dissociative attachment (e + Mo(NH2) → NH2⁻ + Mo, gas phase) / r2SCAN-D4//ωB97X-D3(BJ) (remark: not checked against measurements; a structure keeps a stray imaginary mode) / 0 K thermochemical threshold energy: 2.06 eV
w-Al0.75Sc0.25N with 6.25% Zr and 2.08% compensating vacancies on the cation sublattice, stress-free, one quasi-random Al32Sc12Zr3N48 cell / LDA (remark: the same calculation in r2SCAN+rVV10 missed its lab check) / kt²: 24.1 %
splitting of a free CHF2O molecule into neutral COF2 and H fragments, parent molecule: difluoromethoxy radical / ωB97M-V//ωB97X-D3(BJ) (remark: not checked against measurements) / bond dissociation energy (BDE) at 0 K: 0.21 eV
bare Cu(111), tetrakis(ethylmethylamido)hafnium adsorbed on a full inhibitor layer of butylphosphonic acid (bound by BuPO3H2 → PC4H10O3* + ½ H2; 5.4 per nm²), less one molecule per cell,, 1.48 nm² cell / optB88-vdW//r2SCAN+rVV10 (remark: not checked against measurements; the reference layer relaxed to a lower form) / E_ads of the molecule (negative = bound): -0.86 eV